According to TASK, O interstitial near the amorphous ZrO$_{2}$/amorphous Al$_{2}$O$_{3}$ interface (distance to interface 1 = 4.9 Å, in a-Al$_{2}$O$_{3}$, local coordination 2 Al + 1 O at q = +2, 4 Al at q = -2) (remark: one site in one model; includes a wider rearrangement of the stack; the same calculation in HSE06 missed its lab check) has a 0/-2 trap level above the valence band edge of amorphous ZrO$_{2}$ of 1.18 eV.